{"formula": "ZrSi₂(021)/GaAs(110) interface", "xc": "r²SCAN+rVV10", "d_min (film–substrate) [angstrom]": 2.31, "dipole potential step across the interface [eV]": 0.46}
{"formula": "interface of Al₀.₃₇₅In₀.₆₂₅P with Al₀.₇₅Ga₀.₂₅As₀.₆₂₅P₀.₃₇₅, coherently strained to (001)-oriented GaAs", "xc": "HSE06 + SOC", "conduction-band offset (Al0.75Ga0.25As0.625P0.375 minus Al0.375In0.625P) [eV]": -0.170, "valence-band offset (Al0.375In0.625P minus Al0.75Ga0.25As0.625P0.375) [eV]": -0.105, "calculated energy gap of Al0.375In0.625P [eV]": 2.185, "calculated energy gap of Al₀.₇₅Ga₀.₂₅As₀.₆₂₅P₀.₃₇₅ [eV]": 1.910}
{"formula": "W(110)/MgGa₂O₄(001) interface", "xc": "r²SCAN+rVV10", "remark": "this method failed a lab check: a work of adhesion's change between two substrates", "interfacial cleavage energy [J/m^2]": 1.36, "adhesion work (no more than twice the surface energy of the metal) [J/m^2]": 1.36, "equilibrium wetting angle θeq [degrees]": 131}
{"formula": "CaHCl(001) on an InAs(100) substrate", "xc": "r²SCAN+rVV10 with HSE06 band edges", "valence-band offset (CaHCl minus InAs) [eV]": -2.78, "conduction-band offset (CaHCl minus InAs) [eV]": 1.85}
{"formula": "P42/mnm NiF2(100) on F-43m BN(110)", "xc": "r²SCAN+rVV10 with HSE06 band edges", "valence-band offset (NiF₂ minus BN) [eV]": -1.68, "conduction-band offset (NiF₂ minus BN) [eV]": -1.48}
{"formula": "a-Hf₀.₉Sr₀.₁O₁.₉ on top of 4H-SiC", "xc": "r²SCAN with hybrid band edges", "remark": "a learned potential made the glass", "valence-band offset (4H-SiC minus Hf₀.₉Sr₀.₁O₁.₉) [eV]": 2.16}
{"formula": "Hf(10-10) contact to single-layer MoTe₂", "xc": "r²SCAN+rVV10", "work of separation without relaxation [J/m^2]": 1.734, "interfacial separation d_int [angstrom]": 2.409, "contact work function [eV]": 4.004, "change in vacuum level upon adsorption of the 2D material [eV]": 0.398}
{"formula": "crystalline AuTa on amorphous HfO2 with 2 O/nm² between them", "xc": "r²SCAN", "remark": "a learned potential made the glass", "electrode work function (WF) after interface cleavage [eV]": 4.808, "ideal work of separation with unrelaxed surfaces [J/m^2]": 2.906}